Computed values

compound  space group  case  measured  method  bulk modulus [GPa]
Ni8Zn3Ga3Sn2  Pm-3m, cubic  non-spin-polarized  -  DFT (r2SCAN)  164
TiNiB  Pnma, orthorhombic  -  -  DFT (r2SCAN)  231
Mn2O3(OH)  Pm, monoclinic  -  -  r2SCAN+U  139
PO2  Cm, monoclinic  -  -  r2SCAN+rVV10  50
Pt3B2  P63/mmc, hexagonal  non-spin-polarized  -  DFT (r2SCAN)  249
LiScGe  P63mc, hexagonal  -  -  DFT (r2SCAN)  73
IrPb  P63/mmc  -  -  DFT-PBE  126
Ti2InC MAX phase  -  -  bulk modulus 148 GPa (MAX phase)  DFT (r2SCAN)  138
Rb2NaAu3As2  R3m  -  -  r2SCAN+rVV10  30
Tl2ThUO6  Fm-3m, cubic  -  -  r2SCAN+U  133
NiSn(BO3)2  R-3, rhombohedral  -  -  r2SCAN+U  176
Ni3B  Pnma, orthorhombic  -  -  DFT (r2SCAN)  251
Rb2CaVF6  Fm-3m  -  -  r2SCAN+U  65
Li2B2S5  Cmcm, orthorhombic  -  -  DFT (r2SCAN)  21
Os2NbIn  Fm-3m, cubic  -  -  DFT (r2SCAN)  258
PtPb2  I4/mcm  -  -  r2SCAN+rVV10  89
RbTl3Te4  I422, tetragonal  -  -  r2SCAN+rVV10  23
KNaV2O6  C2/c, monoclinic  -  -  DFT (r2SCAN)  39
Rb5Nb4VO15  P4, tetragonal  -  -  r2SCAN+rVV10  62
YGa(BO3)2  R-3, rhombohedral  -  -  DFT (r2SCAN)  177
CaIr4Be2Zn2  I4/mmm, tetragonal  -  -  DFT (r2SCAN)  151
MgCdTe2  Pmc21  -  -  r2SCAN+rVV10  40
SrV2O6  C2/m, monoclinic  -  -  r2SCAN+rVV10  43
WRe5B2  Amm2, orthorhombic  -  -  DFT (r2SCAN)  387
Li3Al2  R-3m  -  -  DFT-PBE  39
LaPaS4  R-3m, rhombohedral  -  -  DFT (r2SCAN)  85
Ag2AuIn5Bi  I-4m2  -  -  DFT (r2SCAN)  60
Hf3Pd2CuAl3  P-62m, hexagonal  -  -  DFT (r2SCAN)  148
Cs2PdF6  Fm-3m, cubic  -  -  r2SCAN+rVV10  21
ScCoSi2  Cmcm, orthorhombic  -  -  DFT (r2SCAN)  153
Sc4Hf3O12  P-1, triclinic  -  -  DFT (r2SCAN)  196
Gd4AuBi3  Pm-3m, cubic  -  -  DFT (r2SCAN)  58